DFT results

Within r2SCAN molecular dynamics, one impact of a neutral 50 eV Kr atom on bare monoclinic HfO2(-111) (incident along the normal, aimed at a point 0.1 Å from the highest Hf atom, on a line that passes 1.69 Å from O at the top and 0.10 Å from Hf 0.9 Å below the top, slab at 0 K, depths below the host's highest atom, negative above it) (remark: one trajectory, not a mean) is found to have a potential energy change ΔV at 40.2 fs along the trajectory of 11.19 eV, a potential energy change ΔV at 55.8 fs along the trajectory of 10.29 eV, a potential energy change ΔV at 70.2 fs along the trajectory of 18.10 eV, a potential energy change ΔV at 83.5 fs along the trajectory of 21.36 eV, a potential energy change ΔV at 125.4 fs along the trajectory of 27.05 eV and a potential energy change ΔV at 459.2 fs along the trajectory of 16.14 eV.

heavily carbon-doped GaAlAs2 (P-4m2) with 12.5% aluminum-site substitution (1.4×10²¹ cm⁻³) (neutral dopants arranged periodically in an ordered alloy, fixed undoped r2SCAN cell, without spin-orbit interaction) was studied in DFT (r2SCAN) (remark: not checked against measurements), where its calculated ΔEg on doping (host-like band edges) equals -0.108 eV.

The 96 O atoms in amorphous In-Zn-O with In:Zn = 2:1 (pristine, quenched model 5) was studied in DFT (r2SCAN) (remark: not checked against measurements; a learned potential made the glass), where its O 1s XPS binding energy shift from the all-O average (initial-state approximation, mean of the 4 sites bonded to 2 In and 1 Zn) equals -0.21 eV, its O 1s XPS binding energy shift from the all-O average (initial-state approximation, mean of the 24 sites bonded to 2 In and 2 Zn) equals 0.09 eV, its mean initial-state ΔEB(O 1s) for the 12 sites with O–In coordination number 3 (zero at the mean of all O sites) equals -0.07 eV, its O 1s XPS binding energy shift from the all-O average (initial-state approximation, mean of the 34 sites bonded to 3 In and 1 Zn) equals -0.01 eV, its mean initial-state ΔEB(O 1s) for the 14 sites with O–In coordination number 4 (zero at the mean of all O sites) equals -0.01 eV and its O 1s XPS binding energy shift from the all-O average (initial-state approximation, mean of the 3 sites bonded to 1 In and 2 Zn) equals -0.31 eV.

Within r2SCAN on HSE06 geometries, the F_{O}–C_{O} center in α-Al2O3 (R-3c) (charge 0, spin 1/2, about C1 symmetry, nucleus: Al with 5 O at 1.88 to 2.06 Å and 1 C at 1.90 Å, 1.9 Å from the atom with the most spin) (remark: the isotropic part lacks core polarization) is found to have an isotropic component of the aluminum-27 hyperfine interaction of 1.68 MHz and a ²⁷Al anisotropic hyperfine constant b (A∥ = a + 2b) of 4.48 MHz.

A Zn atom (bonded to 4 O; 3.59 Å from the defect) (the higher in shift of 2 such) at an O vacancy (charge +2; the missing O was bonded to 1 In and 3 Zn; nearest metals Zn at 2.4 Å, Zn at 2.5 Å, Zn at 2.7 Å, Zn at 3.1 Å and In at 3.1 Å) in amorphous In-Zn-O with In:Zn = 1:5 was studied in DFT (r2SCAN) (remark: not checked against measurements; a learned potential made the glass; includes a lasting rearrangement of the glass; without the cell's charged background, about 0.2 eV higher per unit of positive charge; with the core hole its sign may differ), where its initial-state Zn 1s core-level binding energy shift relative to the Zn average in the defect-free film equals 0.42 eV and its initial-state Zn 1s core-level shift (CLS) from the same atom's binding energy in the pristine structure equals 0.23 eV.

Within rev-vdW-DF2, AlH(CH3) adsorbed on Al-terminated RuAl(100) precovered with 2.5 Me-amd per nm² (1.61 nm² cell, Me-amd: N,N'-dimethylacetamidinate) (remark: this method missed its lab check on clean surfaces; the clean surface's cell may differ in width) is found to have a weakening of adsorption relative to the clean surface (positive if weaker) of -0.12 eV.

Within r2SCAN+rVV10//rev-vdW-DF2, SiCl4 on Ni/Si-terminated NiSi(111) with 1.3 iPr-amd nm⁻² preadsorbed (1.54 nm² cell, iPr-amd: N,N'-diisopropylacetamidinate) (remark: the same calculation in rev-vdW-DF2 missed its lab check on clean surfaces) is found to have a ΔE_ads (negative for stable adsorption) of -0.47 eV.

The Ca_{Al}–B_{Al} center in 2H-AlN (charge +1, C1 symmetry, local vibrational mode: the 2nd highest of 2) was studied in PBEsol at r2SCAN's lattice (remark: may lie within the host's longitudinal optical band), where its harmonic vibrational wavenumber equals 949 cm⁻¹.